Calculated properties

Crystal, Symmetry, Case, Theory, Remark, Result, experiment
BiSeO3Cl, P212121, "neutral Se interstitial, 24-atom cell, from the pure elements", HSE06, -, E_f 1.88 eV, -
Al3As2Sb(10-10) surface, #186, film 10.7 angstroms in thickness, HSE06, -, surface energy γ 0.59 J/m², -
Ru4RhAl5, -, "(110) film, about 9 Å thick ({310} on the underlying cubic axes)", vdW-DF3-opt1, -, electronic density of states near the Fermi level (within about 0.2 eV) 0.856 states/eV per atom, -
ilmenite nickel titanium oxide, #148, "P dopant on an O site (P_O), on 1 of 24 sublattice sites", r2SCAN, not the ground state, substitution energy 6.43 eV, -
Pt4Cu3Al(100) surface, #12, film 5.9 angstroms in thickness, PBEsol, -, electronic density of states near the Fermi level (within about 0.2 eV) 0.505 states/eV per atom, -
elemental sulfur, #145, "Li at a substitutional site (Li_S) (site 2 of 2), on 1 of 27 sublattice sites", ωB97X, doubtful, calculated maximum gap around the Fermi energy 4.837 eV, "undoped S (native sulfur, Fddd): band gap = 2.6 eV (approximate)"
PtPdSi, #6, "Ga dopant on a Pt site (Ga_Pt) (site 1 of 3), on 1 of 12 sublattice sites", HSEsol, -, electronic density of states near the Fermi level (within about 0.4 eV) 0.123 states/eV per atom, -
indium sulphide, #55, "freestanding sheet, N = 2 layers", HISS, -, "calculated direct gap E_g,dir 2.888 eV; m_h* (harmonic average over directions) 0.534 m0", "bulk In2S3 (β, tetragonal, spinel type, I41/amd): smallest direct gap = 2.03 eV"
In3GaAl2N6, #5, -, HSE06, -, calculated VBM–CBM gap 2.19 eV, -
aluminium monotelluride, #12, "freestanding sheet, number of layers: 1", vdW-DF-cx, -, CBM depth below vacuum 2.99 eV, -
Zr5Ga2C3, #12, -, HSE06, -, electronic density of states near the Fermi level (within about 0.4 eV) 0.244 states/eV per atom, -
RuNiSi, -, "(001) film, about 10 Å thick (on the ordered crystal's own axes)", PBEsol, -, electronic density of states near the Fermi level (within about 0.2 eV) 0.969 states/eV per atom, -
NaAlSe2, #122, -, PBEsol, -, mass density 3.348 g/cc; mean distance to the closest neighbouring atom 2.516 Å; lattice parameter along the a axis 6.643 Å; unit-cell edge length c 9.348 Å; mean Na–neighbor distance (4 nearest neighbors) 2.892 Å, -
YAuIn, #189, -, PBEsol, doubtful, electronic density of states near the Fermi level (within about 0.2 eV) 0.353 states/eV per atom, -
FrLiMgTe2, #119, -, HSE06, -, conduction-band effective mass 0.20 m0, -
LaCoSb2, P4/nmm, "(101) surface, 4.0 Å film", r2SCAN, -, electronic density of states near the Fermi level (within about 0.2 eV) 0.547 states/eV per atom; spin polarization ratio near the Fermi energy -33.14 %; largest local magnetic moment (spin contribution) 1.320 μ_B, -
SrZn2Al2, -, "(100)-cut slab, slab thickness of about 8 Å, surface indexed in the ordered cell", LDA, -, electron work function 3.88 eV, -
TiNb2Sb, #131, -, HSE12, -, electronic density of states near the Fermi level (within about 0.4 eV) 0.715 states/eV per atom, -
Ru4BeSn7, #74, long dopant–dopant distance, TM, doubtful: it includes the strain energy of another functional's geometry, E_int of the pair (< 0 for attraction) -0.092 eV, -
YGeBi(001) surface, #63, film 8.3 angstroms in thickness, r2SCAN, -, surface energy γ 0.68 J/m², -
Mg2HfGa5, P-1, "neutral Mg vacancy, 32-atom cell", HSE06, -, electronic density of states near the Fermi level (within about 0.4 eV) 0.300 states/eV per atom, -
MgIn2Po4, I-42m, "(101) surface, 5.7 Å film", LDA, -, ionisation energy 5.17 eV, -
Mg2Cd3S4Te, #160, -, PET-OMat-S (machine-learned potential), -, incompressibility 48 GPa, -
YSc2ZrSb2, I4mm, "(100) surface, 4.2 Å film", r²SCAN+SOC, -, electronic density of states near the Fermi level (within about 0.2 eV) 1.659 states/eV per atom, -
HgBiAs(11-20) surface, #156, film 10.2 angstroms in thickness, HISS+SOC, doubtful: this k-mesh is coarse for a metal, CBM depth below vacuum 4.02 eV, -
Ag8Cu, P-1, "(001) surface, 12.2 Å film", r2SCAN, -, mean distance to the closest neighbouring atom 2.764 Å; film thickness measured between the outermost atomic centers 11.17 Å; minimum interatomic distance 2.670 Å, -
TiZrCoSi2, #22, -, r2SCAN, -, net magnetic moment μ 0.33 μ_B/atom, -
WAlO4, #12, "Mo dopant on an Al site (Mo_Al), on 1 of 8 sublattice sites", PBEsol, "doubtful: the cells may differ in a second way, such as a distortion that only some of them made, so their differences needn't come from the stated change", substitution energy 4.64 eV, -
Ba5ZnIn2, -, "(010)-cut slab, ~7 Å thick, indexed on the ordered crystal's axes, outermost Ba replaced by Ca", r2SCAN, -, electronic density of states near the Fermi level (within about 0.2 eV) 0.730 states/eV per atom, -
NiAgCu4Al2(11-20) surface, #160, film 4.1 angstroms in thickness, r2SCAN, -, mean distance to the closest neighbouring atom 2.433 Å; film thickness measured between the outermost atomic centers 2.542 Å; minimum interatomic distance 2.333 Å, -
L12 PtNi3, #221, "W dopant on a Pt site (W_Pt), on 1 of 8 sublattice sites", SCAN+rVV10, doubtful: it includes the strain energy of another functional's geometry, substitution energy 1.01 eV, -
Hf5TaC6(010) surface, #12, film 14.6 angstroms in thickness, PET-OMAD-S (machine-learned potential), -, surface energy γ 3.54 J/m², -